Simulation summary

| Compound | Space group | System | Functional | Remark | Highest Γ-point phonon frequency [cm-1] |
|---|---|---|---|---|---|
| CrC2 | P6/mmm | on the lattice of CrB2 | DFT-PBEsol | without LO-TO splitting | 391 |